Computed values

According to r2SCAN+U, VLiPO₄ in Cmcm has a density of 3.59 g/cm³ and an energy above competing phases of -9 meV/atom.

According to r2SCAN, FeMgLiF₆ in P-31c has a density of 3.59 g/cm³ and a cohesive energy of 4.61 eV/atom.

At the r2SCAN+U level, MoK₂F₆ in C2/m shows a density of 2.82 g/cm³.

At the PBE level, RhLi₂F₇ in Cccm shows a density of 2.93 g/cm³, an energy above competing phases of 20 meV/atom, a cohesive energy of 3.75 eV/atom and a states at Fermi level of 0.93 per eV per atom.